HSE06-D3(BJ)//r2SCAN+rVV10 predicts that the reaction O-H* + O-HfCl3* → (O)2HfCl2* + HCl (later ligand exchange; following O-H* + HfCl4 → O-HfCl3* + HCl; the grafted Hf is bonded to one O and two OH of the surface) on hydroxylated α-Al₂O₃(0001) with 15.3 bridging OH/nm² (1.37 nm² cell) (remark: not checked against measurements) has a reaction energy ΔE_r to the isolated products of 2.17 eV, a best-site reaction energy, products separated of 1.83 eV, a reaction energy with products still adsorbed of 1.53 eV and a desorption energy E_des (gaseous product) of 0.65 eV.

RPBE//rev-vdW-DF2 gives the reaction SiBr2N(CH3)2* → SiBrN(CH3)2* + Br* on Si-terminated tetragonal WSi2(112) (remark: not checked against measurements) a reaction energy relative to isolated adsorbed species, without coadsorbate interactions of -0.40 eV.

r2SCAN+rVV10//rev-vdW-DF2 gives the surface reaction SiCl₂N(CH₃)₂(a) → N(CH₃)₂(a) + SiCl₂(a) over Si-terminated PtSi(011) (axes b < a < c) (remark: not checked against measurements) a reaction energy relative to isolated adsorbed species, without coadsorbate interactions of 0.22 eV.

optB88-vdW//rev-vdW-DF2 gives the dissociation of an adsorbed C6 chain into CCCC* and C2* on the Rh(111) surface (chain-C6: a chain of bare carbon atoms) (remark: not checked against measurements) a reaction energy relative to isolated adsorbed species, without coadsorbate interactions of 0.42 eV.

optB88-vdW//rev-vdW-DF2 gives CH₃CCHCCH₃* dissociation to CH₃CCHCCH₂* + H* on the IrAl(110) surface exposing both Al and Ir (remark: not checked against measurements) a reaction energy relative to isolated adsorbed species, without coadsorbate interactions of 0.42 eV.

optB88-vdW//rev-vdW-DF2 gives Ta(NH)Cl* isomerization to Ta(HCl)N* on ε-TaN(101̄1) (N termination) (remark: this method puts whole depositions too far uphill) a reaction energy relative to isolated adsorbed species, without coadsorbate interactions of 2.37 eV.

RPBE//rev-vdW-DF2 gives cyclo[C(C(CH₃)₂)CHCHC(CH₂)CHCH](ads) + O(ads) → cyclo[C(C(CH₂)(CH₃))CHCHC(CH₂)CHCH](ads) + OH(ads) on Ru(0001) (remark: not checked against measurements) a reaction energy relative to isolated adsorbed species, without coadsorbate interactions of 0.36 eV.

optB88-vdW//rev-vdW-DF2 gives the conversion of surface-bound Zn(C₂H₅)₂ and MoF₆ into surface-bound Zn(C₂H₅)₂F and MoF₅ on Mo(110) (remark: this method puts whole depositions too far uphill; an adsorbed state has a lower form, perhaps behind a barrier; a bond is so stretched that an adsorbate may be little more than its pieces) a reaction energy relative to isolated adsorbed species, without coadsorbate interactions of -1.57 eV.

optB88-vdW//rev-vdW-DF2 predicts that the reaction Al(N(CH3)2)2* → Al(N(CH3)2)* + N(CH3)2* on Al-terminated RuAl(100) (remark: this method puts whole depositions too far uphill) has a reaction energy relative to isolated adsorbed species, without coadsorbate interactions of 0.52 eV.

rev-vdW-DF2//r2SCAN+rVV10 gives the reaction AlHMe2 → AlMe2* + H* (AlHMe2 = hydridodimethylaluminium) on pristine (100) surface of TiN (1.16 nm² cell) (remark: not checked against measurements; a structure isn't fully relaxed) a reaction energy from the separated reactants to the adsorbed products of -0.74 eV.

optB88-vdW//rev-vdW-DF2 predicts that bond scission in SiBr₂* yielding SiBr* + Br* on Si-terminated TiSi(210) (axes chosen so that b < c < a) (remark: not checked against measurements) has a reaction energy relative to isolated adsorbed species, without coadsorbate interactions of -0.01 eV.

RPBE//rev-vdW-DF2 predicts that the reaction NH3* + O* → NH2* + OH* on Al-terminated Al3Ta(110) (remark: not checked against measurements) has a reaction energy relative to isolated adsorbed species, without coadsorbate interactions of -0.31 eV.

RPBE//r2SCAN+rVV10 gives the reaction AsHC(CH3)3* → AsH* + H* + CH2C(CH3)2(g) (β-hydride elimination; the group's β H atom goes to a surface Ge atom that is three or more bonds from its site) at the two atoms of one dimer (Ge-AsHC(CH3)3 and Ge-H) on (001)-(2×1) surface of Si with a Ge surface layer one atom thick, clean away from the reaction site (2.36 nm² cell) (remark: not checked against measurements) a reaction energy ΔE_r to the isolated products of 0.13 eV.

r2SCAN+rVV10//rev-vdW-DF2 gives the reaction HCl* + O* → OH* + Cl* on Si-terminated C49-TiSi2(021) (axes a < c < b) (remark: not checked against measurements) a reaction energy relative to isolated adsorbed species, without coadsorbate interactions of -1.54 eV.

optB88-vdW//rev-vdW-DF2 predicts that CH₃N(CH)CHCN(CH₂)CH₃* + O* → CH₃N(C)CHCN(CH₂)CH₃* + OH* on Co(0001) (remark: not checked against measurements) has a reaction energy relative to isolated adsorbed species, without coadsorbate interactions of -0.06 eV.

HSE06-D3(BJ)//r2SCAN+rVV10 predicts that the etch step PF3(g) → F (on 1 Ga) + PF2 (on 1 Ga and 1 N) (PF3 breaking its P-F bond) on GaN(101̄0) (clean surface) (0.99 nm² cell) (remark: not checked against measurements) has an energy of reaction (infinitely separated reactants to product) of -2.21 eV.